| Formula | Symmetry | System | Functional | Coherence (tunnelling) conductivity normalised to total κL at 300 K (BTE, MLIP force constants) [%] | Four-phonon scattering fraction for heat-carrying phonons at 300 K (BTE, MLIP) [%] | Phonon mean free path at which the normalized cumulative κL reaches 0.5 (BTE with an MLFF, T = 300 K) [nm] |
|---|---|---|---|---|---|---|
| RhAsS | Pca2_1 | temperature: 300 | Boltzmann equation in PET-MAD, on a structure that the potential relaxed and DFT didn't | 0.0 | 2 | 130.6 |